Computed values

compound & system & theory & remark & result \\
\hline
gaseous Mo(CO)2(N2) & name: dicarbonyl(dinitrogen)molybdenum & ωB97M-V//ωB97X-D3(BJ) & - & vertical ionization energy 7.54 eV \\
gaseous AuMe(PF3) & name: methyl(trifluorophosphine)gold & PBE0-D3(BJ)//ωB97X-D3(BJ) & not checked against measurements & vertical ionization energy 9.43 eV; AIE 9.00 eV; AEA 0.57 eV; vertical photodetachment energy of the anion 3.13 eV \\
gaseous SbH2(NH2) & name: amidodihydridoantimony & B2GP-PLYP-D3(BJ)//ωB97X-D3(BJ) & not checked against measurements & vertical ionization energy 9.53 eV; AIE 8.51 eV \\
gaseous SnH(NMe2) & name: (dimethylamido)hydridotin & PBE0-D3(BJ)//ωB97X-D3(BJ) & not checked against measurements & vertical ionization energy 8.32 eV; AIE 7.62 eV; vertical first electron affinity 0.45 eV; AEA 0.65 eV; vertical photodetachment energy of the anion 0.82 eV \\
gaseous MoCpH2 & name: (cyclopentadienyl)dihydridomolybdenum & B2GP-PLYP-D3(BJ)//ωB97X-D3(BJ) & not checked against measurements & vertical ionization energy 7.73 eV; AIE (cation rearranges) 6.56 eV; vertical first electron affinity 0.75 eV; AEA 1.04 eV; vertical photodetachment energy of the anion 1.22 eV \\
gaseous AlMe2(OH2) & name: aquadimethylaluminium & PBE0-D3(BJ)//ωB97X-D3(BJ) & not checked against measurements & vertical ionization energy 6.13 eV; AIE 5.02 eV; vertical first electron affinity 0.22 eV; electron affinity (adiabatic, anion in loosely held pieces) 0.75 eV; VDE of the anion (dissociated into weakly bound fragments) 1.46 eV \\
gaseous PbI4 & name: lead tetraiodide & PBE0-D3(BJ)//ωB97X-D3(BJ) & not checked against measurements & vertical ionization energy 9.22 eV; AIE 8.90 eV; AEA 3.68 eV \\
gaseous AlH(SiH3) & name: hydrido(silyl)aluminium & CCSD(T)//ωB97X-D3(BJ) & not checked against measurements & vertical ionization energy 7.41 eV; AIE 6.61 eV; vertical first electron affinity 1.06 eV; AEA 1.54 eV; vertical photodetachment energy of the anion 1.93 eV \\
gaseous PO(OH)2 & name: dihydroxooxophosphorus & CCSD(T)//ωB97X-D3(BJ) & not checked against measurements & vertical ionization energy 9.43 eV; AIE 8.05 eV; vertical first electron affinity 1.39 eV; AEA 2.41 eV; vertical photodetachment energy of the anion 3.33 eV \\
gaseous AsH(tBu) & name: (tert-butyl)hydridoarsenic & PBE0-D3(BJ)//ωB97X-D3(BJ) & not checked against measurements & vertical ionization energy 8.32 eV; AIE (cation rearranges) 7.62 eV; vertical first electron affinity 0.93 eV; AEA 1.01 eV; vertical photodetachment energy of the anion 1.02 eV \\
gaseous InH(NEt2) & name: (diethylamido)hydridoindium & PBE0-D3(BJ)//ωB97X-D3(BJ) & not checked against measurements & vertical ionization energy 7.33 eV; AIE 5.99 eV; vertical first electron affinity 1.02 eV; AEA 1.58 eV; vertical photodetachment energy of the anion 1.88 eV \\
gaseous MoMeF5 & name: pentafluoro(methyl)molybdenum & B2GP-PLYP-D3(BJ)//ωB97X-D3(BJ) & not checked against measurements & vertical ionization energy 11.77 eV; AIE (cation rearranges) 8.50 eV; vertical first electron affinity 2.89 eV; AEA 3.53 eV; vertical photodetachment energy of the anion 3.99 eV \\
gaseous Hf(NEt2)2 & name: bis(diethylamido)hafnium & ωB97M-V//ωB97X-D3(BJ) & not checked against measurements & vertical ionization energy 6.02 eV; AIE (cation rearranges) 5.21 eV \\
gaseous SiF2(OH) & name: difluoro(hydroxo)silicon & CCSD(T)//ωB97X-D3(BJ) & not checked against measurements & vertical ionization energy 9.73 eV; AIE 8.20 eV; vertical first electron affinity 1.27 eV; AEA 2.03 eV; vertical photodetachment energy of the anion 2.97 eV \\
gaseous MoFCl & name: chlorofluoromolybdenum & PBE0-D3(BJ)//ωB97X-D3(BJ) & not checked against measurements & vertical ionization energy 8.97 eV; AIE 8.74 eV; vertical first electron affinity 1.20 eV; AEA 1.91 eV; vertical photodetachment energy of the anion 2.45 eV \\
gaseous Li(O2CH) & name: (formato)lithium & B2GP-PLYP-D3(BJ)//ωB97X-D3(BJ) & not checked against measurements & vertical ionization energy 10.65 eV; AIE (cation rearranges) 9.37 eV \\
gaseous TiCl(NMe2)2 & name: chlorobis(dimethylamido)titanium & ωB97M-V//ωB97X-D3(BJ) & not checked against measurements & vertical ionization energy 6.86 eV; AIE 6.67 eV \\
gaseous TeH(tBu) & name: (tert-butyl)hydridotellurium & B2GP-PLYP-D3(BJ)//ωB97X-D3(BJ) & not checked against measurements & vertical ionization energy 7.99 eV; AIE 7.93 eV; electron affinity (adiabatic, anion in loosely held pieces) 0.16 eV; VDE of the anion (dissociated into weakly bound fragments) 2.11 eV \\
gaseous CoCl(tmeda) & name: chloro(tetramethylethylenediamine)cobalt & ωB97M-V//ωB97X-D3(BJ) & not checked against measurements; an electronic state is unsure & vertical ionization energy 5.67 eV \\
gaseous Si(NHMe) & name: (methylamido)silicon & r2SCAN-D4//ωB97X-D3(BJ) & not checked against measurements & vertical ionization energy 6.88 eV; AIE 6.82 eV \\
gaseous [InCl3]2 & name: indium trichloride dimer & ωB97M-V//ωB97X-D3(BJ) & not checked against measurements & vertical ionization energy 11.82 eV; AIE 10.29 eV; vertical first electron affinity 1.24 eV; AEA 2.78 eV; vertical photodetachment energy of the anion 4.45 eV \\
gaseous As(O)H & name: hydridooxoarsenic & r2SCAN-D4//ωB97X-D3(BJ) & not checked against measurements & vertical ionization energy 9.92 eV; AIE (cation rearranges) 8.24 eV; vertical first electron affinity 1.32 eV; AEA 1.49 eV; vertical photodetachment energy of the anion 1.53 eV \\
gaseous SiMe(OMe)2 & name: dimethoxo(methyl)silicon & B2GP-PLYP-D3(BJ)//ωB97X-D3(BJ) & not checked against measurements & vertical ionization energy 7.35 eV; AIE 5.85 eV; vertical first electron affinity 0.37 eV; AEA 1.03 eV; vertical photodetachment energy of the anion 1.80 eV \\
gaseous pyridine & - & B2GP-PLYP-D3(BJ)//ωB97X-D3(BJ) & - & vertical ionization energy 9.69 eV; AIE 9.13 eV \\
gaseous CH2BrI & name: bromoiodomethane & ωB97M-V//ωB97X-D3(BJ) & - & vertical ionization energy 9.57 eV \\
gaseous Co(OMe) & name: methoxocobalt & CCSD(T)//ωB97X-D3(BJ) & not checked against measurements; a ground state's spin is unsure; not a one-electron transition, so may not be a spectrum's first strong band & vertical ionization energy 7.72 eV \\
gaseous ReCl2 & name: rhenium dichloride & PBE0-D3(BJ)//ωB97X-D3(BJ) & not checked against measurements & vertical ionization energy 9.37 eV; AIE 8.82 eV; vertical first electron affinity 2.04 eV; AEA 2.05 eV; vertical photodetachment energy of the anion 2.09 eV \\
gaseous CF3CH=CHCF3 & name: (E)-1,1,1,4,4,4-hexafluoro-2-butene & r2SCAN-D4//ωB97X-D3(BJ) & this method's mean absolute error is over its lab check's limit & vertical ionization energy 11.61 eV; AEA 0.70 eV \\
gaseous InMe2(OH) & name: hydroxodimethylindium & r2SCAN-D4//ωB97X-D3(BJ) & not checked against measurements & vertical ionization energy 9.17 eV; AIE 8.40 eV; AEA 0.52 eV; vertical photodetachment energy of the anion 1.24 eV \\
gaseous Mo(O)Et & name: ethyloxomolybdenum & B2GP-PLYP-D3(BJ)//ωB97X-D3(BJ) & not checked against measurements & vertical ionization energy 7.20 eV \\
gaseous RuF2(CO)2 & name: dicarbonyldifluororuthenium & CCSD(T)//ωB97X-D3(BJ) & not checked against measurements; a ground state's spin is unsure & vertical ionization energy 10.19 eV; AIE 9.10 eV; vertical first electron affinity 1.83 eV; AEA 3.39 eV \\
gaseous B(CH2SiMe3)Cl2 & name: dichloro(trimethylsilylmethyl)borane & r2SCAN-D4//ωB97X-D3(BJ) & this method's mean absolute error is over its lab check's limit & vertical ionization energy 9.78 eV \\